Computed values

crystal, case, theory, remark, result
hydroxylated wz-ZnO(0001) slab with a bridging OH surface density of 5.6 nm⁻², "reaction O-H* + Ru(EtCp)2 → O-Ru(EtCp)* + EtCpH (Ru(EtCp)2 = bis(ethylcyclopentadienyl)ruthenium) at a full inhibitor layer of (dimethylamino)trimethylsilane (bound by SiMe3(NMe2) + H* → SiC3H9* + C2H7N; 2.8 per nm²), less one molecule per cell,, 1.44 nm² supercell", r2SCAN+rVV10, an unconfirmed saddle; the polar slab has an unscreened field, Bader charge on the reacting O atom in the transition state -1.13 e; Bader charge on the reacting H atom in the transition state 0.29 e; Bader charge on the reacting Ru atom in the transition state 0.86 e; Bader charge on the reacting C atom in the transition state -0.18 e
"OH-covered m-HfO2(-111) (terminal hydroxyls: 2.3 nm⁻², bridging hydroxyls: 2.3 nm⁻²)", "reaction Mo(CO)6 → MoC6O6* (in which the surface's O-H bond parts), 1.31 nm² supercell", r2SCAN+rVV10, -, Bader charge on the reacting O atom in the transition state -1.24 e; Bader charge on the reacting H atom in the transition state 0.65 e; Bader charge on the reacting C atom in the transition state 1.00 e
"amorphous WO3, OH coverage 4.1 nm⁻² (native WOx model)", "reaction O-[C5H13O2Si]* + MoCl5 → O-MoCl4* + [C5H13O2Si]Cl at a full inhibitor layer of trimethoxy(propyl)silane (bound by Si(nPr)(OMe)3 + H* → SiC5H13O2* + CH4O; 2.0 per nm²), less one molecule per cell,, 1.46 nm² supercell", r2SCAN+rVV10, an unconfirmed saddle; one patch of a glass that a learned potential made, Bader charge on the reacting O atom in the transition state -0.99 e; Bader charge on the reacting Si atom in the transition state 3.10 e; Bader charge on the reacting Mo atom in the transition state 2.23 e; Bader charge on the reacting Cl atom in the transition state -0.66 e